Simulation summary

Task: estimate the r²SCAN+rVV10 result for the reaction O-ZnCl* + H2O → O-Zn(OH)* + HCl (co-reactant's ligand exchange; following O-H* + ZnCl2 → O-ZnCl* + HCl; the grafted Zn is bonded to one O and one OH of the surface) on α-cristobalite SiO2(101) with 4.9 single silanols per nm² (1.63 nm² cell).
Answer: newly formed Zn–O bond distance in the final state 1.81 angstrom and newly formed H–O bond distance in the final state 1.00 angstrom